Simulation summary

| compound | functional | γ_APB (cross-slip plane) [mJ/m²] | relative lattice constant change Δa/a due to the solute [%] | site-exchange energy [eV] |
|---|---|---|---|---|
| Al3Sc alloyed with 1.5% Ta occupying Sc sites | PBE | 314 | -0.210 | 2.62 |